First-principles data

According to DFT-LDA, Zn substituting for Ta in β-TaNO [P21/c] (1 in 8) has a net spin magnetization integrated over the cell of 1 Bohr magnetons and a largest local spin magnetic moment μ_spin of 0.432 Bohr magnetons. At the MS-PBEl level, neutral Te on the In site (site 4 of 4) in ordered In0.5Ga0.5Se0.875Te0.125 [P1, no. 1] (calculated in a cell of 32 atoms) shows a net spin magnetization integrated over the cell of 1 Bohr magnetons and a largest local spin magnetic moment μ_spin of 0.318 Bohr magnetons. According to r2SCAN meta-GGA, Si-site Ni in Si2CN4 [Pc, no. 7] (substituted fraction x = 1/8) has a net spin magnetization integrated over the cell of 4 Bohr magnetons and a largest local spin magnetic moment μ_spin of 1.859 Bohr magnetons. At the SOGGA level, Cu-site Mg in BeCu2I4 [I-42m, no. 121] (substituted fraction x = 1/10) shows a net spin magnetization integrated over the cell of 0.925 Bohr magnetons and a largest local spin magnetic moment μ_spin of 0.145 Bohr magnetons. According to r2SCAN meta-GGA, O-site Cl in BaTaRhO6 [P312, no. 149] (with 5.56% chlorine) has a net spin magnetization integrated over the cell of 5 Bohr magnetons and a largest local spin magnetic moment μ_spin of 0.968 Bohr magnetons. According to GGA-PBEsol, S-site Cl (4-fold site) in Ba2Cu3VS6 [C2/c, no. 15] (substituted fraction x = 1/12) has a net spin magnetization integrated over the cell of 1 Bohr magnetons and a largest local spin magnetic moment μ_spin of 0.786 Bohr magnetons. According to r2SCAN+D3(BJ), Br-site Se (site 1 of 2) in Na2CaGeBr6 [R3, no. 146] (substituted fraction x = 1/18) has a net spin magnetization integrated over the cell of 1 Bohr magnetons and a largest local spin magnetic moment μ_spin of 0.236 Bohr magnetons. At the r2SCAN meta-GGA level, Sn-site Bi (next to 4 S and 2 Te) in a sheet of ordered SnS1.5Te0.5 (substituted fraction x = 1/12) (remark: doubtful) shows a net spin magnetization integrated over the cell of 0.500 Bohr magnetons and a largest local spin magnetic moment μ_spin of 0.081 Bohr magnetons. According to HLE16, a neutral B vacancy defect (next to 4 P) in Al3B3P4As2 [P3m1, no. 156] (calculated in a cell of 48 atoms) (remark: doubtful: the moment doesn't fit the electron count, so bands are partly filled on this k-mesh) has a net spin magnetization integrated over the cell of 1.447 Bohr magnetons and a largest local spin magnetic moment μ_spin of 0.217 Bohr magnetons. According to MS-PBEl, As substituting for O (site 1 of 4) in CdZn3O4 [P21] (1 in 16) has a net spin magnetization integrated over the cell of 1 Bohr magnetons and a largest local spin magnetic moment μ_spin of 0.250 Bohr magnetons. At the GGA-PBEsol level, O-site N in Be2BO3F [R-3c, no. 167] (substituted fraction x = 1/18) shows a net spin magnetization integrated over the cell of 1 Bohr magnetons and a largest local spin magnetic moment μ_spin of 0.465 Bohr magnetons. At the OFR2 level, N-site S in uranium nitride chloride [P4/nmm, no. 129] (substituted fraction x = 1/8) shows a net spin magnetization integrated over the cell of 17 Bohr magnetons and a largest local spin magnetic moment μ_spin of 2.227 Bohr magnetons. At the GGA-PBEsol level, a neutral Co vacancy in FeCoNiAl [F-43m] (32-atom cell) (remark: doubtful) shows a net spin magnetization integrated over the cell of 33.9 Bohr magnetons. According to RS-DDH, a neutral K vacancy defect in KTaN2 [I-42d, no. 122] (calculated in a cell of 32 atoms) (remark: doubtful) has a net spin magnetization integrated over the cell of 0.500 Bohr magnetons and a largest local spin magnetic moment μ_spin of 0.078 Bohr magnetons. According to TPSS, Te substituting for As (site 2 of 4) in Al3B3As4Sb2 [P3m1] (1 in 12) (remark: doubtful) has a net spin magnetization integrated over the cell of 0.117 Bohr magnetons and a largest local spin magnetic moment μ_spin of 0.018 Bohr magnetons. According to r2SCAN+rVV10, In substituting for Ni in L10 NiFe [P4/mmm] (1 in 16) (remark: doubtful) has a net spin magnetization integrated over the cell of 55.04 Bohr magnetons. According to GGA-PBEsol, a neutral N self-interstitial in ordered In0.4Ga0.4Al0.2N [Cm, no. 8] (calculated in a cell of 30 atoms) has a net spin magnetization integrated over the cell of 1.074 Bohr magnetons and a largest local spin magnetic moment μ_spin of 0.253 Bohr magnetons. According to r2SCAN meta-GGA, a neutral Sb vacancy defect in a sheet of MgSb2F8 (calculated in a cell of 33 atoms) has a net spin magnetization integrated over the cell of 1 Bohr magnetons and a largest local spin magnetic moment μ_spin of 0.493 Bohr magnetons. According to r2SCAN+D3(BJ), Te substituting for I (site 2 of 2) in I [Cmcm] (1 in 32) has a net spin magnetization integrated over the cell of 1 Bohr magnetons and a largest local spin magnetic moment μ_spin of 0.401 Bohr magnetons. At the revTPSS level, a neutral B vacancy defect in CsB3H3 [Fm-3m, no. 225] (calculated in a cell of 28 atoms) shows a net spin magnetization integrated over the cell of 1 Bohr magnetons and a largest local spin magnetic moment μ_spin of 0.129 Bohr magnetons. At the r2SCAN meta-GGA level, Si-site Be in zircon-type ZrSiO4 (with 25% beryllium) shows a net spin magnetization integrated over the cell of 2 Bohr magnetons and a largest local spin magnetic moment μ_spin of 0.353 Bohr magnetons. According to DFT-LDA, a neutral H interstitial in CaCr2Se4 [P2/m] (28-atom cell) (remark: doubtful: the moment doesn't fit the electron count, so bands are partly filled on this k-mesh) has a net spin magnetization integrated over the cell of 24.06 Bohr magnetons and a largest local spin magnetic moment μ_spin of 3.276 Bohr magnetons. According to HISS, a neutral S vacancy defect in CrAg3S4 [I-42m, no. 121] (calculated in a cell of 32 atoms) has a net spin magnetization integrated over the cell of 6 Bohr magnetons and a largest local spin magnetic moment μ_spin of 2.620 Bohr magnetons. At the GGA-PBEsol level, Lu-site Ta in scheelite-type lutetium orthovanadate [I41/a, no. 88] (substituted fraction x = 1/4) shows a net spin magnetization integrated over the cell of 1.998 Bohr magnetons and a largest local spin magnetic moment μ_spin of 0.606 Bohr magnetons. According to r2SCAN+rVV10, Sc-site Cr in thortveitite (scandium disilicate) [C2/m, no. 12] (substituted fraction x = 1/8) has a net spin magnetization integrated over the cell of 3 Bohr magnetons and a largest local spin magnetic moment μ_spin of 2.599 Bohr magnetons. At the HSE06 hybrid DFT level, Mg-site Mn in Mg2PdZn5 [I4/mmm, no. 139] (substituted fraction x = 1/8) (remark: doubtful) shows a net spin magnetization integrated over the cell of 4.221 Bohr magnetons. At the BEEF-vdW level, Mn-site Sb in Na2MnGeO4 [Pc, no. 7] (substituted fraction x = 1/4) shows a net spin magnetization integrated over the cell of 16 Bohr magnetons and a largest local spin magnetic moment μ_spin of 4.402 Bohr magnetons. At the r2SCAN meta-GGA level, a neutral P-on-Al antisite (site 1 of 6) in Al3NP2 [P3m1] (48-atom cell) (remark: doubtful) shows a net spin magnetization integrated over the cell of 0.126 Bohr magnetons and a largest local spin magnetic moment μ_spin of 0.032 Bohr magnetons. According to mBEEF, In-site Fe (site 3 of 4) in In4NP2As [P1, no. 1] (substituted fraction x = 1/16) (remark: doubtful: the moment doesn't fit the electron count, so bands are partly filled on this k-mesh) has a net spin magnetization integrated over the cell of 4.89 Bohr magnetons and a largest local spin magnetic moment μ_spin of 3.741 Bohr magnetons. At the r2SCAN-L level, Ta-site Te in trirutile nickel tantalate (substituted fraction x = 1/8) (remark: doubtful: the moment doesn't fit the electron count, so bands are partly filled on this k-mesh) shows a net spin magnetization integrated over the cell of 7.667 Bohr magnetons and a largest local spin magnetic moment μ_spin of 1.619 Bohr magnetons. According to r2SCAN meta-GGA, a neutral K vacancy defect in KH4MnO2Cl3 [P-1, no. 2] (calculated in a cell of 44 atoms) has a net spin magnetization integrated over the cell of 19 Bohr magnetons and a largest local spin magnetic moment μ_spin of 4.287 Bohr magnetons. According to r2SCAN meta-GGA, Si-site Al in Ba3Ga3Si2NbO14 [P321, no. 150] (substituted fraction x = 1/4) has a net spin magnetization integrated over the cell of 1 Bohr magnetons and a largest local spin magnetic moment μ_spin of 0.346 Bohr magnetons.